Computed values

DD-PBE0 on HSE06 geometries predicts that the complex formed by a vacancy on the tin sublattice and a vacancy on the oxygen sublattice in rutile O2Sn (charge -1, spin 1/2, about C1 symmetry, nucleus: Sn with 6 O at 2.02 to 2.08 Å, 2.07 Å from the atom with the most spin) (remark: the isotropic part lacks core polarization) has a ¹¹⁹Sn isotropic hyperfine parameter of 232 MHz and an axial component b of the tin-119 hyperfine tensor (A∥ = A_iso + 2b) of 5.36 MHz.